[r2SCAN+rVV10] NaInNb2Te4 (P-3m1): net magnetization = 0.00 Bohr magnetons per atom